Computed values

elementary step CHCHCHO* + O* → CCHCHO* + OH* on Cu(111) by rev-vdW-DF2 => C-H separation at the saddle point for the dissociating bond 1.40 Å, transition-state H–O distance for the bond being formed 1.27 Å, magnitude of the TS imaginary frequency with the slab atoms held fixed 1576 1/cm, q_ads(TS), net Bader charge -1.44 e, zero-point energy correction to the forward activation energy -0.15 eV
reaction Rh(cod)(Cp)* → Rh(cyclo[CCHCHCHCH])(cod)* + H* on Rh(111) precovered with 3.8 NH per nm², 1.57 nm² cell, cod: 1,5-cyclooctadiene by rev-vdW-DF2 => C-H separation at the saddle point for the dissociating bond 1.54 Å, magnitude of the TS imaginary frequency with the slab atoms held fixed 724 1/cm, q_ads(TS), net Bader charge -0.06 e, zero-point energy correction to the forward activation energy -0.23 eV
Ru(0001): cyclo[CCCH2CH2CHCHCH2CH]* → cyclo[CCCH2CH2CCHCH2CH]* + H* by rev-vdW-DF2 => C-H separation at the saddle point for the dissociating bond 1.64 Å, magnitude of the TS imaginary frequency with the slab atoms held fixed 769 1/cm, q_ads(TS), net Bader charge -1.01 e, zero-point energy correction to the forward activation energy -0.13 eV
CH2NH* → CHNH* + H* on the Si-terminated NbSi2(10-12) surface by rev-vdW-DF2 => C-H separation at the saddle point for the dissociating bond 1.71 Å, magnitude of the TS imaginary frequency with the slab atoms held fixed 946 1/cm, q_ads(TS), net Bader charge -1.71 e, zero-point energy correction to the forward activation energy -0.16 eV